Calculated properties

Ag3Bi (space group #221) | WC | theoretical band gap 0.00 eV
ordered Ti2In0.5Al0.5C (space group #187), +3% biaxial strain in the (0001) plane, other dimensions held | DFT (PBEsol) | density of states within about 0.2 eV of the Fermi level 0.326 states/eV per atom | energy relative to the unstrained cell 27.92 meV/atom | mean in-plane stress, positive in tension 9.979 GPa